Within PBEsol on HSE06 geometries, Fe on Ga's site next to Sc on Ga's site in wurtzite GaN (space group P63mc) (charge +1, spin 2, about C1 symmetry, nucleus: Ga with 4 N at 1.93 to 2.01 Å, 3.15 Å from the atom with the most spin) (remark: the isotropic part lacks core polarization) is found to have an A_iso(⁶⁹Ga) of 12.4 MHz and a dipolar hyperfine coupling T(⁶⁹Ga) (A∥ = A_iso + 2T) of -0.39 MHz.